1. OH-terminated m-ZrO$_2$($\bar{1}$11) (4.5 bridging OH nm⁻²), Pt atom (bonded to 8 C) of intact adsorbed Pt(MeCp)Me3, adsorbate coverage of 0.75 per nm²: r2SCAN+rVV10 shortest bond length Pt-C 2.05 Å, longest bond length Pt-C 2.37 Å, height above the adsorbate-free surface's top heavy atom 3.5 Å